First-principles data

LiMg2CoFeS5 (space group P1), temperature: 1200; PET-OMat; difference between the highest and lowest coefficients of linear thermal expansion along the lattice axes over 300–1200 K, from molecular dynamics with a universal machine-learning interatomic potential 26.2 ppm/°C